When hexagonal Hf$_{10}$Ga$_3$Sn$_2$C$_6$ (P$\bar{6}$m2) is calculated with r2SCAN, the cell volume per atom is 16.2 Å³/atom.
When rhombohedral IrIn$_8$Ga$_{24}$P$_{31}$ (R3m) is calculated with r2SCANh, the cell volume per atom is 21.5 Å³/atom.
When monoclinic EuMg$_7$Ga$_8$Al$_8$O$_{32}$ (C2) is calculated with r2SCAN, the cell volume per atom is 9.9 Å³/atom.
We ran r2SCAN on orthorhombic rhodium orthophosphate (Pnma) and found that its cell volume per atom is 10.6 Å³/atom.